DFT results

We ran GGA-PBE on W2MnFe (P4/mmm) and found that its crystallographic density Dx is 14.62 g/cm³, its mean NN distance is 2.602 Å, its unit cell dimension a is 2.987 Å, its lattice parameter c is 6.090 Å and its avg. NN distance at the W site (8 neighbors) is 2.604 Å.
In experiments on unstrained CsPbF3 (Pm-3m), the density is 6 g/cm³. When cubic CsPbF3 (Pm-3m) (-2% biaxial strain in the (001) plane) is calculated with GGA-PBE, the crystallographic density Dx is 5.792 g/cm³, the mean NN distance is 2.612 Å, the minimum first-shell coordination distance d_min of F is 2.399 Å, the maximum first-shell F–neighbour separation r_max is 2.473 Å and the lattice strain perpendicular to the (001) planes is 1.040 %.
We ran GGA-PBE on IrIn₆Si₂O₈ (Fm3̄m, no. 225) and found that its crystallographic density Dx is 6.800 g/cm³, its mean NN distance is 1.988 Å, its unit cell dimension a is 10.13 Å and its avg. NN distance at the Si site (4 neighbors) is 1.680 Å.
We ran GGA-PBE on SnZn2O3 (Cmc21) and found that its crystallographic density Dx is 5.794 g/cm³, its mean NN distance is 2.014 Å, its unit cell dimension a is 3.353 Å, its cell parameter along the b axis is 19.44 Å, its lattice parameter c is 5.233 Å and its avg. NN distance at the Sn site (4 neighbors) is 2.386 Å.
We ran GGA-PBEsol on ordered Ti₀.₂Zr₀.₈O₂ (I4/mmm, no. 139) and found that its crystallographic density Dx is 6.028 g/cm³, its mean NN distance is 2.166 Å, its unit cell dimension a is 3.547 Å, its lattice parameter c is 25.09 Å and its avg. NN distance at the Ti site (8 neighbors) is 2.133 Å.
When CoAg₂Cu (P2/m, no. 10) is calculated with GGA-PBEsol, the crystallographic density Dx is 10.08 g/cm³, the mean NN distance is 2.664 Å, the unit cell dimension a is 4.672 Å, the cell parameter along the b axis is 2.664 Å, the lattice parameter c is 4.764 Å and the conventional-cell β is 110.0 °.
We ran GGA-PBE on gamma-Cu₅Zn₈ (biaxially strained by +0.5% in the (001) plane) and found that its crystallographic density Dx is 7.915 g/cm³, its mean NN distance is 2.551 Å, its minimum first-shell coordination distance d_min of Cu is 2.541 Å, its maximum first-shell Cu–neighbour separation r_max is 2.842 Å and its lattice strain perpendicular to the (001) planes is -0.357 %.
We ran rev-vdW-DF2 on Pb₂OSe (P4̄m2, no. 115) and found that its crystallographic density Dx is 8.835 g/cm³, its mean NN distance is 2.754 Å, its unit cell dimension a is 4.853 Å, its lattice parameter c is 4.065 Å and its avg. NN distance at the Se site (4 neighbors) is 2.754 Å.